Within WC, NaCl-type praseodymium phosphide is found to have an electronic DOS in a window of about ±0.2 eV centered on the Fermi energy of 6.054 states/eV per atom, a ⟨v_F⟩ of 0.359 10⁵ m/s, a spin polarization P close to the Fermi level of 97.97 % and a highest spin magnetic moment among all atomic sites of 1.913 μB.
CdCuO2 (P4/mmm, tetragonal) was studied in RPBE, where its electronic DOS in a window of about ±0.2 eV centered on the Fermi energy equals 0.611 states/eV per atom and its ⟨v_F⟩ equals 3.318 10⁵ m/s.
TiTaC2 (P4/mmm, tetragonal) was studied in revPBE, where its electronic DOS in a window of about ±0.2 eV centered on the Fermi energy equals 0.304 states/eV per atom and its ⟨v_F⟩ equals 6.863 10⁵ m/s.
Within PBEsol, RuNiAl2 (P4/mmm, tetragonal) is found to have an electronic DOS in a window of about ±0.2 eV centered on the Fermi energy of 0.347 states/eV per atom and a ⟨v_F⟩ of 5.341 10⁵ m/s.
RuNi (R-3m) (+1.6% biaxial strain in the (0001) plane) was studied in PW91, where its electronic DOS in a window of about ±0.2 eV centered on the Fermi energy equals 1.470 states/eV per atom, its ⟨v_F⟩ equals 3.491 10⁵ m/s, its energy relative to the unstrained structure equals 10.29 meV/atom and its average in-plane stress (tensile positive) equals 7.809 GPa.
Within PBEsol, ordered NiSn0.75Si0.25 (Pm, monoclinic) (under biaxial strain of -1.5% in the (010) plane) is found to have an electronic DOS in a window of about ±0.2 eV centered on the Fermi energy of 0.304 states/eV per atom, an energy relative to the unstrained structure of 2.446 meV/atom and an average in-plane stress (tensile positive) of -1.187 GPa.
FeNiP2Br2 (Pm, monoclinic) was studied in r2SCAN, where its electronic DOS in a window of about ±0.2 eV centered on the Fermi energy equals 0.510 states/eV per atom.
Within PBE, Zr4CoAg (I422, tetragonal) is found to have an electronic DOS in a window of about ±0.2 eV centered on the Fermi energy of 1.302 states/eV per atom.
Within PBEsol, ordered Hf0.6Zr0.4N (R-3m, rhombohedral) (under biaxial strain of -0.75% in the (0001) plane) is found to have an electronic DOS in a window of about ±0.2 eV centered on the Fermi energy of 0.310 states/eV per atom, an energy relative to the unstrained structure of 2.120 meV/atom and an average in-plane stress (tensile positive) of -3.720 GPa.
CuSn3O4 (Pmm2, orthorhombic) was studied in PBE+D3(BJ), where its electronic DOS in a window of about ±0.2 eV centered on the Fermi energy equals 0.226 states/eV per atom.
Within PBEsol, Pt2Ir2GeSi3 (Pm) is found to have an electronic DOS in a window of about ±0.2 eV centered on the Fermi energy of 0.152 states/eV per atom.
HfReS2Se2 (P-6m2, hexagonal) was studied in LDA, where its electronic DOS in a window of about ±0.2 eV centered on the Fermi energy equals 0.440 states/eV per atom.